{"compound": "the reaction Ru(Me-amd)2* + O* → Ru(CH3NC(CH2)NCH3)(Me-amd)* + OH* on Ru(10-11)", "system": "Me-amd: N,N'-dimethylacetamidinate", "method": "optB88-vdW//rev-vdW-DF2", "remark": "the same calculation in rev-vdW-DF2 missed its lab check; a lower path, on which other bonds change too, may exist", "activation barrier from the separately adsorbed reactants [eV]": 1.39}